Calculated properties

With r²SCAN+rVV10//rev-vdW-DF2, we obtain for the cleavage of adsorbed CH$_{2}$C into CH$_{2}$* and C* at the PtSi(011) surface terminated by Si atoms (Miller indices for b < a < c) (remark: the same calculation in rev-vdW-DF2 missed its lab check; the surface itself rearranges) a transition-state energy relative to the adsorbed reactant of 2.33 eV.
With optB88-vdW//rev-vdW-DF2, we obtain for the reaction CH3NC(CH2)N* → CH2NC(CH2)N* + H* on Si-terminated NiSi2(111) (remark: the same calculation in rev-vdW-DF2 missed its lab check) a transition-state energy relative to the adsorbed reactant of 1.23 eV.
With RPBE//rev-vdW-DF2, we obtain for the reaction cyclo[CCCHCH(O)CHCH]* → CCHCH(O)CHCHC* on Ru(10-15) a transition-state energy relative to the adsorbed reactant of 0.86 eV.
With r²SCAN+rVV10//rev-vdW-DF2, we obtain for the reaction HI* → H* + I* on N-terminated ε-TaN(10-11) (remark: the same calculation in rev-vdW-DF2 missed its lab check) a transition-state energy relative to the adsorbed reactant of 0.19 eV and a transition-state energy referenced to the vapor-phase reactant of -1.04 eV.
With r²SCAN+rVV10//rev-vdW-DF2, we obtain for the reaction C6H6* → cyclo[CCHCHCHCHCH]* + H* on W(110) (remark: the same calculation in rev-vdW-DF2 missed its lab check) a transition-state energy relative to the adsorbed reactant of 0.91 eV and a transition-state energy referenced to the vapor-phase reactant of -2.04 eV.
With rev-vdW-DF2, we obtain for SiH$_{3}$F* → SiH$_{3}$* + F* on Mo(321) (remark: this method missed its lab check; it probably has a faster way to split; only an estimate, as no saddle converged) a transition-state energy relative to the adsorbed reactant of 0.65 eV and a transition-state energy referenced to the vapor-phase reactant of -1.66 eV.
Calculations on the elementary step BH$_{2}$N(C(CH$_{3}$)(NCH(CH$_{3}$)$_{2}$))(CH(CH$_{3}$)$_{2}$)* → BH$_{2}$* + iPr-AMD* over Co(0001) (iPr-amd: N,N'-diisopropylacetamidinate) with optB88-vdW//rev-vdW-DF2 (remark: the same calculation in rev-vdW-DF2 missed its lab check) yield a transition-state energy relative to the adsorbed reactant of 0.96 eV and a transition-state energy referenced to the vapor-phase reactant of -1.32 eV.
With optB88-vdW//rev-vdW-DF2, we obtain for CH$_{3}$NCH$_{2}$* → CH$_{3}$NCH* + H* on the Si-terminated C54-TiSi$_{2}$(111) surface (remark: the same calculation in rev-vdW-DF2 missed its lab check) a transition-state energy relative to the adsorbed reactant of 0.92 eV and a transition-state energy referenced to the vapor-phase reactant of -0.80 eV.